Simulation summary

At the BEEF-vdW level, Cd<sub>12</sub>Ge<sub>17</sub>B<sub>8</sub>O<sub>58</sub> [P-4, #81] shows a calculated least direct gap of 2.13 eV.
According to mBJ, GaP (on the r2SCAN structure) has a calculated least direct gap of 2.96 eV. Measurements on it find a smallest direct gap of 2.77 eV (298 K, spectroscopic ellipsometry).